With PBE, we obtain for a (112̄0) slab of rhombohedral CaPbTe₂ in R3̄m (9.0 Å film) an IP of 4.67 eV. Calculations on a two-dimensional (2D) nanosheet of 14H-CdI₂ (1 layer) with PBEsol+D3(BJ) yield an IP of 6.20 eV. With PBEsol, we obtain for a (110)-oriented film of InP (about 10 Å thick, with Sb for the outermost P) an IP of 4.26 eV. With HSE06+D4, we obtain for a two-dimensional (2D) nanosheet of tetragonal LiOH in P4/nmm (4 layers) an IP of 6.05 eV. Calculations on a (100) slab of monoclinic Mg₅ZnO₆ in C2/m (6.3 Å film) with PBEsol yield an IP of 5.06 eV. Calculations on a two-dimensional (2D) nanosheet of orthorhombic PdS₂ in Pbca (4 layers) with LDA yield an IP of 5.13 eV. With HSE06@PBE, we obtain for a (010) slab of orthorhombic GeSi₃ in Pmc2₁ (20.1 Å film, hydrogen-capped) an IP of 4.66 eV. Calculations on the (111) surface of vacancy-ordered double perovskite Cs2TeCl6 in Fm-3m (18.1 Å film) with HSE06@PBE yield an IP of 6.55 eV. Calculations on a (112̄0) slab of trigonal Al₃As₂Sb in P3m1 (8.3 Å film) with r²SCAN+rVV10 yield an IP of 5.37 eV. Calculations on a two-dimensional (2D) nanosheet of monoclinic In₂SeS in P2₁/m (1 layer) with LDA yield an IP of 5.80 eV. Calculations on the (100) surface of GeSi2 in C2/m (11.7 Å film, hydrogen-capped) with optB88-vdW yield an IP of 4.83 eV. With r²SCAN+D4, we obtain for a two-dimensional (2D) nanosheet of rhombohedral BiSbSeTe₂ in R3m (2 layers) (remark: doubtful) an IP of 4.92 eV.